Computed values

At the r2SCAN+rVV10 level, the band of the Hf-O stretch of OH bonded to Hf (mixed with the bend of OH bonded to Hf; the 2nd highest in wavenumber of 3 such; one mode per cell) at the reacting site before the step Hf-O-H* + HfCl4 → Hf-O-HfCl3* + HCl (earlier: HfCl4 binds at O-H and loses Cl as HCl, then H2O replaces the grafted group's Cl with OH, releasing HCl (three times)) on OH-terminated α-cristobalite SiO2(101) with 4.9 single Si-OH groups per nm² (computational cell 1.6 nm² in area) (remark: such values missed their lab check in r2SCAN+rVV10; less sure, as it couples to atoms that were held) shows a harmonic frequency of 617 cm-1.
According to r2SCAN+rVV10, the band of the Si-Cl stretch of Cl bonded to Si (mixed with the motion of the slab's own bonds; one mode per cell) at the reacting site before the step Cl* + H* → HCl(g) (at two bonded surface atoms (Si-Cl and Ge-H)) on otherwise H-saturated Si(110) surface (computational cell 1.3 nm² in area) has a harmonic frequency of 509 cm-1 and a vibrational wavenumber in the harmonic approximation with hydrogen exchanged for deuterium of 514 cm-1.